{"formula": "near-interfacial In_i defect in an a-Al2O3/a-InGaZn4O7 stack", "case": "4.5 Å into the amorphous Al2O3 from interface 2, bonded to 6 O at charge +3, bonded to 1 Al + 1 O at charge +1", "xc": "HSE06", "remark": "one site in one model; this method missed its lab check", "isotropic In-115 hyperfine coupling of the atom with the most spin (charge state +2) [MHz]": 12025.5}